titanium cobalt germanide Ti4Co7Ge6 in Im-3m; optPBE-vdW; near-Fermi-level density of states (DOS, window half-width ≈ 0.4 eV) 0.779 states/eV per atom
intermetallic Zr4MnRh3 in P4/mmm, (110)-oriented surface, d_slab = 11.4 Å; hybrid DFT (HSE06); calculated band gap 0.00 eV